{"compound": "WMoSTe3", "space_group": "P3m1, no. 156", "system": "V_S^{0}, under +2.4% of biaxial strain in the (0001) plane (on the ordered crystal's own axes), 24-atom cell", "method": "rev-vdW-DF2", "average outward relaxation of the first-neighbor shell around the defect [Å]": 0.053, "largest displacement of a host atom [Å]": 0.157}
{"compound": "Al2GaAs3", "space_group": "Cc", "system": "neutral Al-on-Ga antisite, 36-atom cell", "method": "PBEsol", "average outward relaxation of the first-neighbor shell around the defect [Å]": -0.006, "largest displacement of a host atom [Å]": 0.007}
{"compound": "gallium aluminum antimonide (GaAl4Sb5)", "space_group": "Cm, no. 8", "system": "V_Al^{0} (site 1 of 4), 30-atom cell", "method": "PBE", "average outward relaxation of the first-neighbor shell around the defect [Å]": -0.256, "largest displacement of a host atom [Å]": 0.289}
{"compound": "Ti2TaNi2Al11 intermetallic", "space_group": "P4mm, no. 99", "system": "V_Ni^{0} (next to 12 Al), 32-atom cell", "method": "PBE", "average outward relaxation of the first-neighbor shell around the defect [Å]": 0.018, "largest displacement of a host atom [Å]": 0.101}
{"compound": "tantalum arsenide (TaAs)", "space_group": "I4_1md, no. 109", "system": "Ta_As^{0}, 36-atom cell", "method": "PBEsol", "average outward relaxation of the first-neighbor shell around the defect [Å]": 0.065, "largest displacement of a host atom [Å]": 0.213}
{"compound": "AlIr", "space_group": "R-3m", "system": "neutral Al-on-Ir antisite, 32-atom cell", "method": "r²SCAN", "average outward relaxation of the first-neighbor shell around the defect [Å]": 0.014, "largest displacement of a host atom [Å]": 0.072}
{"compound": "Sr4Au4AsPBi2", "space_group": "Imm2", "system": "neutral Au vacancy (next to 2 As and 1 P), 24-atom cell", "method": "PBEsol", "average outward relaxation of the first-neighbor shell around the defect [Å]": 0.041, "largest displacement of a host atom [Å]": 0.149}
{"compound": "W3Mo5 intermetallic", "space_group": "C2/m, no. 12", "system": "Mo_W^{0} (next to 4 Mo and 4 W), 32-atom cell", "method": "PBEsol", "average outward relaxation of the first-neighbor shell around the defect [Å]": -0.003, "largest displacement of a host atom [Å]": 0.004}
{"compound": "SnSi2O6", "space_group": "C2/c, no. 15", "system": "V_Sn^{0}, 36-atom cell", "method": "PBEsol", "average outward relaxation of the first-neighbor shell around the defect [Å]": 0.038, "largest displacement of a host atom [Å]": 0.513}
{"compound": "rock salt scandium monocarbide", "system": "V_Sc^{0}, 54-atom cell", "method": "r²SCAN", "average outward relaxation of the first-neighbor shell around the defect [Å]": 0.139, "largest displacement of a host atom [Å]": 0.139}
{"compound": "Hg2Sb2Te5", "space_group": "P-3m1, no. 164", "system": "Hg_Te^{0} (next to 6 Hg), 36-atom cell", "method": "PBE+D3(BJ)", "average outward relaxation of the first-neighbor shell around the defect [Å]": 0.065, "largest displacement of a host atom [Å]": 0.094}
{"compound": "GeSi2N4", "space_group": "Pm, no. 6", "system": "V_Si^{0} (site 1 of 4), 28-atom cell", "method": "PBE", "average outward relaxation of the first-neighbor shell around the defect [Å]": 0.146, "largest displacement of a host atom [Å]": 0.204}
{"compound": "Al4PAs3", "space_group": "Pmm2, no. 25", "system": "V_Al^{0} (next to 4 As), under -2.4% of biaxial strain in the (001) plane, 32-atom cell", "method": "PBEsol", "average outward relaxation of the first-neighbor shell around the defect [Å]": -0.312, "largest displacement of a host atom [Å]": 0.382}
{"compound": "CuAu-I ordered InGaAs2", "system": "V_As^{0}, under +1.5% of biaxial strain in the (001) plane, 32-atom cell", "method": "PBE", "average outward relaxation of the first-neighbor shell around the defect [Å]": -0.079, "largest displacement of a host atom [Å]": 0.564}
{"compound": "lutetium iron gallium oxide (LuFeGaO4)", "space_group": "R3m, no. 160", "system": "Fe_Lu^{0}, 28-atom cell", "method": "PBE", "average outward relaxation of the first-neighbor shell around the defect [Å]": -0.006, "largest displacement of a host atom [Å]": 0.183}
{"compound": "half-Heusler LuNiSb", "space_group": "F-43m", "system": "neutral Ni vacancy, 24-atom cell", "method": "PBEsol", "average outward relaxation of the first-neighbor shell around the defect [Å]": -0.037, "largest displacement of a host atom [Å]": 0.136}
{"compound": "indium copper oxide (InCu3O2)", "space_group": "R-3m, no. 166", "system": "V_Cu^{0}, 24-atom cell", "method": "PBE", "average outward relaxation of the first-neighbor shell around the defect [Å]": 0.132, "largest displacement of a host atom [Å]": 0.322}
{"compound": "Ba2ZrTiO6", "space_group": "P4mm", "system": "neutral O vacancy (next to 1 Ti), 30-atom cell", "method": "PBEsol", "average outward relaxation of the first-neighbor shell around the defect [Å]": 0.404, "largest displacement of a host atom [Å]": 0.404}
{"compound": "Sc3NSe3", "space_group": "P-62m", "system": "neutral Sc-on-Se antisite, 28-atom cell", "method": "PBE+D3(BJ)", "average outward relaxation of the first-neighbor shell around the defect [Å]": 0.144, "largest displacement of a host atom [Å]": 2.019}
{"compound": "Sc2GaAlN4", "space_group": "P3m1", "system": "neutral N vacancy (next to 4 Sc), 32-atom cell", "method": "PBEsol", "average outward relaxation of the first-neighbor shell around the defect [Å]": 0.024, "largest displacement of a host atom [Å]": 0.120}
{"compound": "cadmium zinc sulfide (CdZnS2)", "space_group": "P3m1, no. 156", "system": "V_Cd^{0} (site 3 of 4), 48-atom cell", "method": "PBE", "average outward relaxation of the first-neighbor shell around the defect [Å]": -0.161, "largest displacement of a host atom [Å]": 0.223}
{"compound": "tungsten digermanide (WGe2)", "space_group": "I4/mmm, no. 139", "system": "V_Ge^{0}, 48-atom cell", "method": "PBEsol", "average outward relaxation of the first-neighbor shell around the defect [Å]": -0.070, "largest displacement of a host atom [Å]": 0.377}
{"compound": "cubic spinel zinc gallate", "system": "V_Ga^{0}, 28-atom cell", "method": "PBE", "average outward relaxation of the first-neighbor shell around the defect [Å]": 0.186, "largest displacement of a host atom [Å]": 0.204}
{"compound": "WSeTe", "space_group": "P-3m1, no. 164", "system": "Se_W^{0}, 24-atom cell", "method": "rev-vdW-DF2", "average outward relaxation of the first-neighbor shell around the defect [Å]": 0.161, "largest displacement of a host atom [Å]": 0.348}
{"compound": "zinc silicon nitride (ZnSiN2)", "space_group": "P3m1, no. 156", "system": "V_N^{0} (next to 3 Si and 1 Zn), 36-atom cell", "method": "PBE", "average outward relaxation of the first-neighbor shell around the defect [Å]": -0.026, "largest displacement of a host atom [Å]": 0.137}
{"compound": "tin silicide (SnSi7)", "space_group": "R3, no. 146", "system": "V_Si^{0} (next to 3 Si), 32-atom cell", "method": "PBEsol", "average outward relaxation of the first-neighbor shell around the defect [Å]": 0.031, "largest displacement of a host atom [Å]": 1.269}
{"compound": "cobalt nickel silicide (Co2Ni3Si10)", "space_group": "C2/m, no. 12", "system": "V_Co^{0}, 45-atom cell", "method": "PBE", "average outward relaxation of the first-neighbor shell around the defect [Å]": -0.096, "largest displacement of a host atom [Å]": 0.181}
{"compound": "indium aluminum gallium oxide (InAlGa2O6)", "space_group": "P1, no. 1", "system": "In_Ga^{0} (site 2 of 2), 30-atom cell", "method": "r²SCAN", "average outward relaxation of the first-neighbor shell around the defect [Å]": 0.210, "largest displacement of a host atom [Å]": 0.464}
{"compound": "Heusler LiPd2Ge", "space_group": "Fm-3m, no. 225", "system": "V_Pd^{0}, 32-atom cell", "method": "PBEsol", "average outward relaxation of the first-neighbor shell around the defect [Å]": -0.150, "largest displacement of a host atom [Å]": 0.313}
{"compound": "ZrNbCN", "space_group": "P4/mmm, no. 123", "system": "V_Nb^{0}, 32-atom cell", "method": "PBE", "average outward relaxation of the first-neighbor shell around the defect [Å]": 0.081, "largest displacement of a host atom [Å]": 0.138}
{"compound": "SrHfO3", "space_group": "Pnma", "system": "neutral Sr vacancy, 40-atom cell", "method": "r²SCAN", "average outward relaxation of the first-neighbor shell around the defect [Å]": 0.192, "largest displacement of a host atom [Å]": 0.356}
{"compound": "aluminum indium phosphide (AlIn3P4)", "space_group": "P-43m, no. 215", "system": "V_In^{0}, 32-atom cell", "method": "PBEsol", "average outward relaxation of the first-neighbor shell around the defect [Å]": -0.255, "largest displacement of a host atom [Å]": 0.281}